Mg2Cd5Se7 in R3m; DFT-PBEsol; hole mass (harmonic mean over directions) 0.265 m_e
orthorhombic BTO, +5.4% shear strain between [001] and [010]; TASK (remark: doubtful); hole mass (harmonic mean over directions) 1.289 m_e
NaLiGaSbS4 in P2/m, on the lattice of NaLiScSbS4; DFT-PBEsol; hole mass (harmonic mean over directions) 0.543 m_e
Sr2NI in R-3m; mBJ (remark: doubtful); hole mass (harmonic mean over directions) 3.917 m_e
Pb7SnS6Se2 in P2/m; DFT (r2SCAN) (remark: doubtful); hole mass (harmonic mean over directions) 0.122 m_e
PbMgSe2 in Pmmn; r2SCAN+rVV10; hole mass (harmonic mean over directions) 0.233 m_e; shear modulus (Hill average) 12.16 GPa; Young's modulus (Hill average) 31.45 GPa; Poisson's ratio (Hill average) 0.293
SnSi5N8 in Pm, +6.75% shear strain between [010] and [001]; DFT-PBEsol; hole mass (harmonic mean over directions) 1.246 m_e; median energy of the optical transitions 8.767 eV; energy relative to the unstrained cell 13.07 meV/atom; shear stress 5.459 GPa
RbNaBa2P2 in P-4m2; DFT (r2SCAN); hole mass (harmonic mean over directions) 1.261 m_e; shear modulus (Hill average) 9.94 GPa; Young's modulus (Hill average) 26.54 GPa; elastic constant C11 41.05 GPa; elastic constant C12 25.30 GPa
C18H14N2S4 in P21/c, +1% biaxial strain in the (100) plane; mTASK (remark: doubtful); hole mass (harmonic mean over directions) 6.020 m_e
C2H4N4 in P21/c, at 0.5 GPa; N12; hole mass (harmonic mean over directions) 5.283 m_e
In2Al2As3Sb in Fmm2, on the lattice of In2Ga2As3Sb; DFT-PBEsol; hole mass (harmonic mean over directions) 0.089 m_e
NbSe2Cl2, two-dimensional structure, +2% uniaxial strain in its plane, at right angles to a shortest lattice vector, other dimensions held; GLLB-SC; hole mass (harmonic mean over directions) 8.035 m_e
BaZnO2 in P3121, +1% uniaxial strain along [0001]; DFT (r2SCAN); hole mass (harmonic mean over directions) 1.985 m_e; energy relative to the unstrained cell 0.421 meV/atom; uniaxial stress, positive in tension 0.885 GPa
RbKZrCl6 in I-4; LAK (remark: doubtful); hole mass (harmonic mean over directions) 2.236 m_e
C8H16N2O8S2 in P-1, -0.5% uniaxial strain along [001]; HSE06+D3 (remark: doubtful); hole mass (harmonic mean over directions) 7.950 m_e
strontium peroxide in I4/mmm, at 6 GPa; DFT-PBEsol (remark: doubtful); hole mass (harmonic mean over directions) 2.233 m_e